| crystal | system | method | remark | energy relative to the polar Pca21 phase [meV per formula unit] |
|---|---|---|---|---|
| t-Hf₀.₅Zr₀.₅O₂ (space group P42/nmc) co-doped with 3.12% Al and 3.12% Gd on cation sites plus 1.56% compensating V_O per O site | 0 GPa, Hf₁₅Zr₁₅AlGdO₆₃ quasirandom supercell, single configuration | r2SCAN+rVV10 | this method missed its lab check | 9.9 |